With TASK, we obtain for an O vacancy near the interface of Al2O3 on GaN(0001) (0.8 Å into the amorphous Al2O3 from interface 1, the Ga face, (0001), of GaN against Al2O3, at a site bonded to 2 Al + 1 Ga) (remark: one site in one model; a metastable level in HSE06; the same calculation in HSE06 missed its lab check) a thermodynamic charge-state transition energy (+1/0) from the valence band top of GaN of 1.38 eV.
With HSE, we obtain for an O vacancy with added F near the interface of SiO2 on the polar faces of GaN (interface 1, GaN (0001) (Ga face)/amorphous SiO₂, d = 0.7 Å into the SiO₂) (remark: one site in one model; this method missed its lab check) a thermodynamic charge-state transition energy (+1/0) from the valence band top of GaN of 2.91 eV.
With r²SCAN, we obtain for H_i near the Si₃N₄/GaN interface, both polar faces of GaN (a-Si₃N₄ on N-face GaN(000-1), interface 2, 1.8 Å into the Si₃N₄, q = +1: bonded to 1 N, q = -1: bonded to 1 Si) (remark: one site in one model; one charge is only metastable; its depth differs with its charge; the same calculation in HSE06 missed its lab check) a thermodynamic charge-state transition energy (+1/-1) from the valence band top of GaN of 2.75 eV.
With HSE, we obtain for an N vacancy near the interface of pseudomorphic Al0.25Ga0.75N on GaN(0001) (0.9 Å into the GaN from interface 2, the N face, (000-1), of GaN against Al0.25Ga0.75N, at a site bonded to 1 Al + 3 Ga) (remark: one site in one model; this method missed its lab check) a thermodynamic charge-state transition energy (+3/+1) from the valence band top of GaN of 0.53 eV, a distance below the GaN CBM of the Fermi level at which charge states +3 and +1 have equal formation energy of 2.68 eV, a thermodynamic charge-state transition energy (+3/+1) from the valence band top of Al₀.₂₅Ga₀.₇₅N of 0.73 eV, a distance below the Al₀.₂₅Ga₀.₇₅N CBM of the Fermi level at which charge states +3 and +1 have equal formation energy of 2.98 eV, a thermodynamic charge-state transition energy (+1/0) from the valence band top of GaN of 3.19 eV and a distance below the GaN CBM of the Fermi level at which charge states +1 and 0 have equal formation energy of 0.03 eV.